## InGa3P2As2 (P3m1), at 4 GPa
HSE06 results
remark: without LO-TO splitting
top zone-centre optical mode: 395 1/cm

## double perovskite Ba<sub>2</sub>HoSbO<sub>6</sub>, -3% biaxial strain in the (001) plane
HSE06 results
remark: not the ground state
net magnetization: 0.40 Bohr magnetons per atom

## ordered Sn<sub>0.25</sub>Si<sub>0.75</sub>O<sub>2</sub> (Cmmm)
HSE06+BSE results
n at 589 nm including e–h interaction: 1.843

## stannite-type copper manganese tin selenide
LDA results
calculated energy band gap: 0.00 eV
expt.: Cu2MnSnSe4 (kesterite, I-4): band gap = 0.88 eV (direct)

## MgNiO<sub>2</sub> (I4<sub>1</sub>/amd), -1% biaxial strain in the (001) plane
rigid-ion Morse (force field) results
remark: not the ground state
total energy per atom referenced to zero strain: 2.158 meV per atom
half-trace of the in-plane stress tensor (compression negative): -3.789 GPa

## Sr<sub>3</sub>MgN (Pm-3m)
optB88-vdW results
calculated energy band gap: 0.00 eV

## ordered InSbTe<sub>0.5</sub>S<sub>1.5</sub>Se (Pm)
rVV10 results
volume: 29.2 A^3/atom

## InAl<sub>2</sub>PAs<sub>2</sub> (I-4m2), -1% uniaxial strain along [110]
M05 results
calculated energy band gap: 2.88 eV

## HfNb<sub>2</sub>AlC<sub>4</sub> (Pmmm)
r2SCAN-L results
calculated energy band gap: 0.00 eV

## Mg<sub>2</sub>CoSn (P6<sub>3</sub>/mmc), -1% uniaxial strain along [11-20]
r2SCAN+rVV10 results
volume: 17.8 A^3/atom

## Y3PdAg2 (P4/mmm), at 1.5 GPa
PBEsol results
remark: without LO-TO splitting
top zone-centre optical mode: 169 1/cm

## ordered YAgZn<sub>0.5</sub>Hg<sub>0.5</sub>Ga<sub>2</sub> (C222)
PET-OMat-S (machine-learned potential) results
minimum optical phonon frequency ω<sub>min</sub> at the Γ point (imaginary modes negative): 36.22 1/cm

## Cs<sub>3</sub>F<sub>2</sub>Br (P-3m1), -3% biaxial strain in the (10-10) plane
WC results
calculated energy band gap: 4.24 eV

## BaAg<sub>2</sub>Si<sub>2</sub> (I4/mmm), -2% biaxial strain in the (110) plane
r2SCAN results
out-of-plane strain normal to (110): 1.843 %

## VCrNi<sub>10</sub> (C2/m)
optB86b-vdW results
remark: doubtful: it includes the strain energy of another functional's geometry
ΔE<sub>f</sub>: -0.09 eV per atom

## Zr2GeC (R3m)
MACE-MPA-0 (machine-learned potential) results
arithmetic mean of the Voigt and Reuss shear moduli: 73.27 GPa
aggregate Young's modulus Y (VRH): 187.4 GPa
C11: 248.1 GPa
C12: 94.41 GPa
C13: 90.15 GPa
C33: 226.5 GPa

## Rh6CuNiAl4 (I4/mmm), -0.75% biaxial strain in the (100) plane
HSE06 results
DOS near E<sub>F</sub> (about ±0.4 eV): 0.278 states/eV per atom
spin polarisation near the Fermi level: -6.98 %
maximum atom-resolved spin moment: 1.387 μB
total energy per atom referenced to zero strain: 1.776 meV per atom
half-trace of the in-plane stress tensor (compression negative): -3.040 GPa

## Ge4S2SeTe (P4mm)
r2SCAN results
volume: 23.0 A^3/atom

## YSc<sub>5</sub>WO<sub>12</sub> (P1), +1% biaxial strain in the (001) plane
DD-r2SCANH results
calculated energy band gap: 5.37 eV

## AcBr2I (Cmcm), +3% uniaxial strain along [010]
r2SCAN results
remark: without LO-TO splitting
top zone-centre optical mode: 145 1/cm

## Ag3AuSe2 (R32), -2% uniaxial strain along [11-20]
PBEsol results
DOS near E<sub>F</sub> (about ±0.2 eV): 0.068 states/eV per atom
total energy per atom referenced to zero strain: 0.607 meV per atom
uniaxial stress (tension positive): -0.442 GPa

## MoZr<sub>2</sub>TiN<sub>4</sub> (Cmmm)
MACE-MPA-0 (machine-learned potential) results
minimum optical phonon frequency ω<sub>min</sub> at the Γ point (imaginary modes negative): -60.56 1/cm

## NbRuSb half-Heusler
LDA results
volume: 18.6 A^3/atom

## TaRuFeZn (F-43m)
HSE06 results
remark: doubtful: the result may have an error that comes from the set-up or the analysis; without LO-TO splitting
top zone-centre optical mode: 212 1/cm